Compound & Symmetry & Method & Result \\
\hline
BiAgSeS & P6$_3$mc, hexagonal & r2SCAN+rVV10 & electron density of states mass 0.53 m_e; effective density of conduction states at 300 K 9.8e+18 per cm³; distance to the next conduction band 0.00 eV; hole mass 1.2 m_e; hole density of states mass 5.8 m_e; effective density of valence states at 300 K 3.5e+20 per cm³ \\
calcium indium molybdenum oxide (Ca$_2$InMoO$_6$) & P2$_1$/c, monoclinic & r2SCAN+U & electron density of states mass 9.3 m_e; effective density of conduction states at 300 K 7.2e+20 per cm³; distance to the next conduction band of its spin 0.00 eV; hole mass 9.0 m_e; hole density of states mass 9.1 m_e; effective density of valence states at 300 K 6.9e+20 per cm³ \\
francium manganese gallium fluoride (FrMnGaF$_6$) & Imma, orthorhombic & r2SCAN+U & electron density of states mass 0.47 m_e; effective density of conduction states at 300 K 8e+18 per cm³; distance to the next conduction band of its spin 2.07 eV; hole mass 49 m_e; hole density of states mass 21 m_e; effective density of valence states at 300 K 2.4e+21 per cm³ \\
lithium bismuth palladium oxide (LiBiPd$_2$O$_4$) & P4/nmm, tetragonal & DFT (r2SCAN) & electron density of states mass 0.75 m_e; effective density of conduction states at 300 K 1.6e+19 per cm³; distance to the next conduction band 0.00 eV; hole mass 0.91 m_e; hole density of states mass 0.91 m_e; effective density of valence states at 300 K 2.2e+19 per cm³ \\
K2LiIrF6 & Fm-3m & DFT (r2SCAN) & electron density of states mass 5.8 m_e; effective density of conduction states at 300 K 3.5e+20 per cm³; distance to the next conduction band 0.33 eV; hole mass 6.6 m_e; hole density of states mass 24 m_e; effective density of valence states at 300 K 2.9e+21 per cm³ \\
Mg2VO3 & P-3m1 & r2SCAN+U & electron density of states mass 0.39 m_e; effective density of conduction states at 300 K 6.1e+18 per cm³; distance to the next conduction band of its spin 0.99 eV; hole mass 6.6 m_e; hole density of states mass 11 m_e; effective density of valence states at 300 K 9.8e+20 per cm³ \\
calcium palladium nitride (Ca$_8$PdN$_4$) & F$\bar{4}$3m, cubic & DFT (r2SCAN) & electron density of states mass 8.4 m_e; effective density of conduction states at 300 K 6.2e+20 per cm³; distance to the next conduction band 0.00 eV; hole mass 0.18 m_e; hole density of states mass 0.14 m_e; effective density of valence states at 300 K 1.4e+18 per cm³ \\
rubidium palladium uranium sulfide (RbPdUS$_3$) & Cmcm, orthorhombic & r2SCAN+rVV10 & electron density of states mass 11 m_e; effective density of conduction states at 300 K 9.6e+20 per cm³; distance to the next conduction band of its spin 0.00 eV; hole mass 2.3 m_e; hole density of states mass 6.2 m_e; effective density of valence states at 300 K 3.8e+20 per cm³ \\
sodium thallium manganese chloride (NaTl$_2$MnCl$_6$) & I4/m, tetragonal & r2SCAN+U+rVV10 & electron density of states mass 3.2 m_e; effective density of conduction states at 300 K 1.4e+20 per cm³; distance to the next conduction band of its spin 3.46 eV; distance to the conduction bottom of the other spin 2.46 eV; hole mass 2.7 m_e; hole density of states mass 2.2 m_e \\
CsGeICl$_2$ & Cm, monoclinic & r2SCAN+rVV10 & electron density of states mass 0.48 m_e; effective density of conduction states at 300 K 8.3e+18 per cm³; distance to the next conduction band 0.75 eV; hole mass 0.14 m_e; hole density of states mass 0.21 m_e; effective density of valence states at 300 K 2.4e+18 per cm³ \\
C18H20Cl6N2O2Pt & P-1 & r2SCAN+rVV10 & electron density of states mass 4.0 m_e; effective density of conduction states at 300 K 2e+20 per cm³; distance to the next conduction band 0.02 eV; hole mass 9.8 m_e; hole density of states mass 9.7 m_e; effective density of valence states at 300 K 7.6e+20 per cm³ \\
strontium calcium titanium oxide (SrCa$_2$Ti$_2$O$_7$) & I4/mmm, tetragonal & DFT (r2SCAN) & electron density of states mass 1.5 m_e; effective density of conduction states at 300 K 4.6e+19 per cm³; distance to the next conduction band 0.05 eV; hole mass 1.6 m_e; hole density of states mass 2.7 m_e; effective density of valence states at 300 K 1.1e+20 per cm³ \\
potassium silver mercury chloride (K$_2$Ag$_2$HgCl$_6$) & C2/m, monoclinic & r2SCAN+rVV10 & electron density of states mass 0.63 m_e; effective density of conduction states at 300 K 1.3e+19 per cm³; distance to the next conduction band 2.08 eV; hole mass 3.7 m_e; hole density of states mass 5.2 m_e; effective density of valence states at 300 K 3e+20 per cm³ \\
Ac$_2$SiCl$_2$ & P$\bar{3}$m1, trigonal & r2SCAN+rVV10 & electron density of states mass 1.0 m_e; effective density of conduction states at 300 K 2.5e+19 per cm³; distance to the next conduction band 2.12 eV; hole mass 1.8 m_e; hole density of states mass 7.2 m_e; effective density of valence states at 300 K 4.8e+20 per cm³ \\
rubidium americium tungsten oxide (RbAmW$_2$O$_8$) & C2/c, monoclinic & DFT (r2SCAN) & electron density of states mass 26 m_e; effective density of conduction states at 300 K 3.4e+21 per cm³; distance to the next conduction band of its spin 1.42 eV; hole mass 42 m_e; hole density of states mass 17 m_e; effective density of valence states at 300 K 1.8e+21 per cm³ \\
strontium magnesium selenide (Sr$_2$MgSe$_3$) & Pnma, orthorhombic & r2SCAN+rVV10 & electron density of states mass 0.48 m_e; effective density of conduction states at 300 K 8.3e+18 per cm³; distance to the next conduction band 0.13 eV; hole mass 0.93 m_e; hole density of states mass 1.0 m_e; effective density of valence states at 300 K 2.5e+19 per cm³ \\